Simulation summary

gas-phase adduct of WBr5 with CH3CH2OH preceding protonolysis to W(CH3CH2O)Br4 and HBr, doublet; ωB97X-D3(BJ); interatomic distance R(W-Br) for the bond cleaved during the reaction 2.47 angstrom; Mayer bond index of the W-Br bond that the reaction cleaves 1.03; interatomic distance R(H-O) for the bond cleaved during the reaction 0.97 angstrom; Mayer bond index of the H-O bond that the reaction cleaves 0.92; r_W–O (bond formed during the reaction) 2.25 angstrom; W–O Mayer BO (bond made in the reaction) 0.37